Task: estimate the TASK result for trigonal Hf2Sn3S4Se6 (P3m1, no. 156) (+1.5% biaxial (0001) strain at constant perpendicular cell length).
Answer: electron effective mass m* 0.60 m0

Q: What does MACE-MPA-0 (machine-learned potential) give for Ca2Ni3CuSnSi (P3m1) (on the lattice of Ca2Ni3CuSiGe)?
A: The elastic modulus C44 is 23.36 GPa, the Poisson's ratio from the Hill-averaged bulk and shear moduli is 0.283, the v_L (polycrystal) is 4.564 km/s, the isotropic aggregate V_S is 2.512 km/s and the Debye temperature Θ_D from the average sound velocity is 319.3 K.

Q: What does r2SCAN give for YCr4Cu3O12 (Im-3) (remark: doubtful)?
A: The B_0 is 239 GPa.

Q: What does LDA give for tetragonal IrO2 (P4_2/mnm, no. 136) (under +6.75% shear between [110] and [001])?
A: The N(E) within ~0.2 eV of E_F is 0.459 states/eV per atom, the strain energy is 16.93 meV atom⁻¹ and the σ_shear is 7.809 GPa.

Task: estimate the r2SCAN result for trigonal Ga2SbNAs2 (P3m1, no. 156).
Answer: N(E) within ~0.4 eV of E_F 0.270 states/eV per atom

Task: estimate the HSE12 result for BaHOBr (P63mc) (on the lattice of SrHOBr) (remark: doubtful).
Answer: directional harmonic mean hole mass ⟨1/m_h*⟩⁻¹ 2.449 m0

Q: What does r²SCAN+D4 give for orthorhombic GaSCl (Amm2, no. 38)?
A: The volume is 26 A^3/atom.

Task: estimate the r2SCAN result for orthorhombic LaCuAg3Si2 (Amm2, no. 38) (-3% biaxial strain parallel to (001)) (remark: doubtful).
Answer: strain energy 13.53 meV atom⁻¹

Task: estimate the PBEsol result for tetragonal Nd2FeIrO6 (P4/mmm, no. 123).
Answer: D_calc 8.997 g/cm³, mean nearest-neighbour distance 2.074 Å, a 3.882 Å, c 7.747 Å and mean distance between the iridium site and the 6 closest atoms 1.952 Å

Task: estimate the HSE06 result for trigonal La3Sb2Te (P-3m1, no. 164).
Answer: elastic modulus C33 81.69 GPa, elastic modulus C44 48.10 GPa, Poisson's ratio from the Hill-averaged bulk and shear moduli 0.258, v_L (polycrystal) 3.975 km/s, isotropic aggregate V_S 2.269 km/s and Debye temperature Θ_D from the average sound velocity 230.6 K

Q: What does HSE06 give for hexagonal NpAlGa (P6/mmm, no. 191) (ordered P6/mmm structure with 40% unlike-atom pairs) (remark: doubtful: it includes the strain energy of another functional's geometry)?
A: The relative energy taking the P6/mmm atomic ordering with 20% unlike-species pairs as zero is 4.635 meV atom⁻¹.

Experiment gives unstrained GeS (Pnma) a refractive index of 3.5 (single crystal, 298 K, zero-frequency limit, electronic part only).
Q: What does PBE0-1/3 give for orthorhombic GeS (Pnma) (+1.8% shear strain between [010] and [001])?
A: The threshold energy for strong absorption (10 per micrometer) is 3.781 eV, the R(589 nm) is 25.68 %, the refractive index at a wavelength of 589 nm is 3.055, the refractive index at a wavelength of 193 nm is 3.288 and the extinction coefficient k at 193 nm is 2.769.

Task: estimate the r2SCAN result for AgSmSe2 (R-3m).
Answer: formation energy from the elements -1.3 eV per atom

Q: What does LC-ωPBE give for SrCdW2O8 (I-4)?
A: The computed band gap E_g is 10.2 eV.

Experimentally, unstrained Ta2Si (I4/mcm) has a band gap of 0 eV (metallic, no gap).
Task: estimate the HISS result for tetragonal Ta2Si (I4/mcm, no. 140) (uniaxially strained by +1.6% along [100], zero transverse strain).
Answer: computed band gap E_g 0.0 eV

Task: estimate the PBEsol result for tetragonal TaNbCo (P4/nbm, no. 125).
Answer: computed band gap E_g 0.0 eV